Cs2CeP2S7 in C2 was studied in r2SCAN+rVV10, where its other spins edge below the valence band top equals 1.09 eV and its other spins edge above the conduction band bottom equals 0.50 eV.
Within r2SCAN+U, Cr2NiO8Pb in P-3m1, No. 164 is found to have an other spins edge below the valence band top of 0.06 eV and an other spins edge above the conduction band bottom of 0.01 eV.